Computed values

InGaAl2P4 (P-42m, #111), neutral Li interstitial defect, 32-atom cell, from the pure elements; DFT (PBEsol) (remark: doubtful: it includes the strain energy of another functional's geometry); E_form: 0.26 eV
SrS2 (I4/mcm), neutral S interstitial, 24-atom cell, S-rich; WC (remark: doubtful: it includes the strain energy of another functional's geometry); E_form: 1.28 eV
HfSiTe (P4/nmm, #129), neutral antisite Te on the Si sublattice, 24-atom cell, from the pure elements; PET-OMAD-S (machine-learned potential) (remark: doubtful: it includes the strain energy of another functional's geometry); E_form: 0.74 eV
SiC (I4/mmm, #139), neutral Si monovacancy, under +2% of biaxial strain in the (001) plane, 32-atom cell, Si-rich; DFT (PBE) (remark: doubtful: it includes the strain energy of another functional's geometry); E_form: 2.01 eV
wurtzite AlAs (P63mc, #186), neutral As monovacancy, 36-atom cell, Al-rich; PET-OMat-S (machine-learned potential); E_form: 2.77 eV
Fe2Ni (I4/mmm), neutral N interstitial, 27-atom cell, Ni-rich; r2SCAN meta-GGA (remark: doubtful: it includes the strain energy of another functional's geometry); E_form: 0.41 eV
Be4TiV (F-43m, #216), neutral Ti monovacancy, 24-atom cell, from the pure elements; PET-OMat-S (machine-learned potential); E_form: 3.31 eV
ordered Si0.125Ge0.875 (Amm2, #38), neutral Ge monovacancy (site 2 of 5), 32-atom cell, Si-rich; DFT-LDA (remark: doubtful: it includes the strain energy of another functional's geometry); E_form: 2.77 eV